Simulation summary

compound  space group  system  method  calculated electronic band gap [eV]  measured
ferruccite (NaBF₄)  -  biaxial ε∥ = -0.5%, (100) plane  RPBE  7.94  -
HfZrTi₂Si₄  Pm, monoclinic  biaxial ε∥ = +2.4%, (001) plane  PW91  0.00  -
beta-HGaO₂  -  +2% biaxial strain parallel to (001), zero out-of-plane strain  HSE06@PBE  4.61  HGaO2 (α, Pnma): optical gap 5.27 eV (direct allowed transition, sol-gel dip-coated film on quartz, UV-VIS absorption)
Sc2AlP3  P-6m2  at 5 GPa  AM05  0.00  -